Crystal & Case & Method & Shortest H-Ni distance [Å] & Mean Voronoi volume of the H solute atoms [Å³] \\
\hline
H at the Σ75 (3 -4 0)/(2 -11 10) 52.2° asymmetric GB in CsCl-type NiAl & lowest-energy structure located, 3.25 solutes per nm² & r²SCAN & 1.56 & 7.8 \\